DFT results

[PBEsol] ZnIn2GeAs4 (I-42m, No. 121): VRH shear modulus G = 30.70 GPa, Young's modulus E in the Hill approximation = 78.82 GPa, single-crystal elastic constant C11 = 87.69 GPa, single-crystal elastic constant C12 = 46.08 GPa, single-crystal elastic constant C13 = 47.53 GPa, single-crystal elastic constant C33 = 89.05 GPa
[MACE-MPA-0 (machine-learned potential)] USbTe (P4/nmm): VRH shear modulus G = 34.02 GPa, Young's modulus E in the Hill approximation = 86.64 GPa, single-crystal elastic constant C11 = 100.4 GPa, single-crystal elastic constant C12 = 72.61 GPa, single-crystal elastic constant C13 = 34.72 GPa, single-crystal elastic constant C33 = 96.17 GPa
[PET-OMat-S (machine-learned potential)] BaPd2In5 (Immm, No. 71): VRH shear modulus G = 23.84 GPa, Young's modulus E in the Hill approximation = 62.39 GPa, Poisson's ratio (Hill) = 0.309, isotropic aggregate VP = 3.366 km/s, vt (polycrystal) = 1.771 km/s, θD from elastic constants = 201.0 K
[PBEsol] Y2Pb (P4/nmm, No. 129), lattice fixed to that of Y2Sb: VRH shear modulus G = 40.21 GPa, Young's modulus E in the Hill approximation = 101.8 GPa, single-crystal elastic constant C11 = 107.6 GPa, single-crystal elastic constant C12 = 59.34 GPa, single-crystal elastic constant C13 = 40.06 GPa, single-crystal elastic constant C33 = 160.3 GPa
[r2SCAN] CsBiS2 (R3m, No. 160), lattice fixed to that of RbBiS2: VRH shear modulus G = 24.15 GPa, Young's modulus E in the Hill approximation = 62.99 GPa, single-crystal elastic constant C11 = 77.48 GPa, single-crystal elastic constant C12 = 37.48 GPa, single-crystal elastic constant C13 = 40.39 GPa
[PBEsol] Ca4HgPb2 (R-3m): VRH shear modulus G = 23.44 GPa, Young's modulus E in the Hill approximation = 57.32 GPa, single-crystal elastic constant C11 = 67.04 GPa, single-crystal elastic constant C12 = 19.31 GPa, single-crystal elastic constant C13 = 17.78 GPa, single-crystal elastic constant C33 = 66.30 GPa
[PET-OMAD-S (machine-learned potential)] Ga3Al5N7P (P3m1, No. 156): VRH shear modulus G = 88.79 GPa, Young's modulus E in the Hill approximation = 226.2 GPa, single-crystal elastic constant C11 = 288.9 GPa, single-crystal elastic constant C12 = 114.4 GPa, single-crystal elastic constant C13 = 94.95 GPa, single-crystal elastic constant C33 = 311.8 GPa
[PBEsol] PdSiSe (Pca2_1, No. 29): VRH shear modulus G = 60.47 GPa, Young's modulus E in the Hill approximation = 156.4 GPa, Poisson's ratio (Hill) = 0.293, isotropic aggregate VP = 5.513 km/s, vt (polycrystal) = 2.982 km/s, θD from elastic constants = 382.6 K
[PBEsol] Rb3SiTe3 (C2/m, No. 12), lattice fixed to that of K3SiTe3: VRH shear modulus G = 10.27 GPa, Young's modulus E in the Hill approximation = 26.64 GPa, Poisson's ratio (Hill) = 0.297, isotropic aggregate VP = 2.860 km/s, vt (polycrystal) = 1.537 km/s
[PET-OMat-S (machine-learned potential)] Rb3ReH6 (Fm-3m, No. 225): VRH shear modulus G = 10.98 GPa, Young's modulus E in the Hill approximation = 28.49 GPa, single-crystal elastic constant C11 = 44.75 GPa, single-crystal elastic constant C12 = 12.72 GPa, single-crystal elastic constant C44 = 8.49 GPa, Poisson's ratio (Hill) = 0.297
[PBEsol] Mg2NbN3 (C2/c, No. 15): VRH shear modulus G = 70.72 GPa, Young's modulus E in the Hill approximation = 183.6 GPa, Poisson's ratio (Hill) = 0.298, isotropic aggregate VP = 7.676 km/s, vt (polycrystal) = 4.120 km/s
[MACE-MPA-0 (machine-learned potential)] Mg2TiS4 (P-3m1): VRH shear modulus G = 19.55 GPa, Young's modulus E in the Hill approximation = 51.51 GPa, single-crystal elastic constant C11 = 67.33 GPa, single-crystal elastic constant C12 = 33.62 GPa, single-crystal elastic constant C13 = 31.49 GPa, single-crystal elastic constant C33 = 102.1 GPa
[MACE-MPA-0 (machine-learned potential)] Hf5Bi4 (I4/m, No. 87): VRH shear modulus G = 27.26 GPa, Young's modulus E in the Hill approximation = 69.50 GPa, single-crystal elastic constant C11 = 82.87 GPa, single-crystal elastic constant C12 = 49.50 GPa, single-crystal elastic constant C13 = 36.54 GPa, single-crystal elastic constant C33 = 62.34 GPa
[PET-MAD-S 1.6 (machine-learned potential)] SrMgSb (I4/mmm): VRH shear modulus G = 25.96 GPa, Young's modulus E in the Hill approximation = 63.31 GPa, single-crystal elastic constant C11 = 65.76 GPa, single-crystal elastic constant C12 = 34.78 GPa, single-crystal elastic constant C13 = 14.74 GPa, single-crystal elastic constant C33 = 78.84 GPa
[PET-MAD-S 1.6 (machine-learned potential)] Ag7Al (P-1, No. 2): VRH shear modulus G = 24.32 GPa, Young's modulus E in the Hill approximation = 66.50 GPa, Poisson's ratio (Hill) = 0.367, isotropic aggregate VP = 3.499 km/s, vt (polycrystal) = 1.602 km/s, θD from elastic constants = 208.5 K
[MACE-MPA-0 (machine-learned potential)] MnRh5Au2 (I4/mmm, No. 139) (remark: not the ground state): VRH shear modulus G = 74.02 GPa, Young's modulus E in the Hill approximation = 196.0 GPa, single-crystal elastic constant C11 = 255.1 GPa, single-crystal elastic constant C12 = 157.1 GPa, single-crystal elastic constant C13 = 147.1 GPa, single-crystal elastic constant C33 = 253.8 GPa
[Stillinger-Weber (force field)] Cd2Hg4S3Se3 (P3m1, No. 156): VRH shear modulus G = 25.47 GPa, Young's modulus E in the Hill approximation = 66.85 GPa, single-crystal elastic constant C11 = 96.30 GPa, single-crystal elastic constant C12 = 44.08 GPa, single-crystal elastic constant C13 = 38.82 GPa, single-crystal elastic constant C33 = 98.49 GPa
[SevenNet-0 (machine-learned potential)] TiRu2MoN4 (P-3m1, No. 164): VRH shear modulus G = 44.58 GPa, Young's modulus E in the Hill approximation = 128.6 GPa, single-crystal elastic constant C11 = 429.1 GPa, single-crystal elastic constant C12 = 336.6 GPa, single-crystal elastic constant C13 = 322.8 GPa, single-crystal elastic constant C33 = 538.2 GPa
[PBEsol] NaTl2TaSe4 (I-42m): VRH shear modulus G = 7.20 GPa, Young's modulus E in the Hill approximation = 19.69 GPa, single-crystal elastic constant C11 = 50.37 GPa, single-crystal elastic constant C12 = 14.71 GPa, single-crystal elastic constant C13 = 13.25 GPa
[PET-OMat-S (machine-learned potential)] Nb5Mn4Co (P4/mmm, No. 123): VRH shear modulus G = 73.78 GPa, Young's modulus E in the Hill approximation = 196.7 GPa, single-crystal elastic constant C11 = 332.9 GPa, single-crystal elastic constant C12 = 119.6 GPa, single-crystal elastic constant C13 = 139.1 GPa, single-crystal elastic constant C33 = 307.8 GPa
[PET-OMat-S (machine-learned potential)] YFeIn (C2/m, No. 12): VRH shear modulus G = 28.43 GPa, Young's modulus E in the Hill approximation = 74.63 GPa, Poisson's ratio (Hill) = 0.312, isotropic aggregate VP = 3.942 km/s, vt (polycrystal) = 2.058 km/s, θD from elastic constants = 246.9 K
[PET-OMat-S (machine-learned potential)] V5Pt (C2/m): VRH shear modulus G = 68.10 GPa, Young's modulus E in the Hill approximation = 183.4 GPa, Poisson's ratio (Hill) = 0.347, isotropic aggregate VP = 5.644 km/s, vt (polycrystal) = 2.735 km/s, θD from elastic constants = 382.7 K
[PET-OMat-S (machine-learned potential)] Cs2KInF6 (Fm-3m, No. 225), lattice fixed to that of Cs2KNiF6: VRH shear modulus G = 20.04 GPa, Young's modulus E in the Hill approximation = 53.25 GPa, single-crystal elastic constant C11 = 101.3 GPa, single-crystal elastic constant C12 = 27.08 GPa, single-crystal elastic constant C44 = 12.93 GPa, Poisson's ratio (Hill) = 0.329
[PBEsol] Pb2STe (P4/mmm, No. 123): VRH shear modulus G = 28.96 GPa, Young's modulus E in the Hill approximation = 72.88 GPa, single-crystal elastic constant C11 = 88.65 GPa, single-crystal elastic constant C12 = 53.73 GPa, single-crystal elastic constant C13 = 8.16 GPa, single-crystal elastic constant C33 = 134.8 GPa